Calculated properties

- BaPtP [P213], neutral Pt on the P site, simulation box of 24 atoms: DFT (PBE) mean outward NN displacement Δr around the defect 0.318 angstrom, maximum change in position of a host atom 0.320 angstrom
- PtPdTe4 [P21/c], neutral Pt-site vacancy, simulation box of 24 atoms: r²SCAN+rVV10 mean outward NN displacement Δr around the defect 0.000 angstrom, maximum change in position of a host atom 0.096 angstrom
- Cu3Al [Pmmm], neutral Cu-site vacancy (next to 4 Al and 8 Cu), simulation box of 32 atoms: DFT (r2SCAN) mean outward NN displacement Δr around the defect -0.024 angstrom, maximum change in position of a host atom 0.066 angstrom
- Cu4IBr3 [P-43m], neutral Cu vacancy, 32-atom cell: DFT (PBEsol) mean outward NN displacement Δr around the defect -0.058 angstrom, maximum change in position of a host atom 0.187 angstrom
- Hf3ZrN4 [Pm-3m], neutral Zr on the Hf site, simulation box of 32 atoms: DFT (PBE) mean outward NN displacement Δr around the defect 0.037 angstrom, maximum change in position of a host atom 0.037 angstrom
- PtNi3Al4 [P4/mmm], neutral Al on the Pt site, simulation box of 32 atoms: DFT (r2SCAN) mean outward NN displacement Δr around the defect 0.020 angstrom, maximum change in position of a host atom 0.058 angstrom
- TaWSSe3 [P3m1], neutral W-on-Se antisite (site 1 of 3), 24-atom cell: rev-vdW-DF2 mean outward NN displacement Δr around the defect -0.171 angstrom, maximum change in position of a host atom 0.183 angstrom
- TiCu [P4/nmm], neutral Ti on the Cu site, (001)-oriented, in-plane biaxial strain of -1.5%, supercell size 32 atoms: DFT-LDA mean outward NN displacement Δr around the defect 0.023 angstrom, maximum change in position of a host atom 0.079 angstrom